First-principles data

Task: estimate the the relaxation of a second structure type (r2SCAN) result for C1b MnNiSb.
Answer: DFT bandgap change ΔEg on going to the ZrBeSi-type phase 0.00 eV and volume change on transformation to the ZrBeSi-type structure -8.7 %